Simulation summary

crystal  symmetry  system  functional  defect formation energy with EF halfway between the VBM and CBM [eV]
Sr2ZnP2  Ibam  Sr vacancy, in the growth that favours it most  r²SCAN+rVV10 with HSE06 band edges  1.37
Zn4Se3S  R3m  Ho on Zn's site, site 3a at 0 0 0.74, in the growth that favours it most  r²SCAN with HSE06 band edges  0.82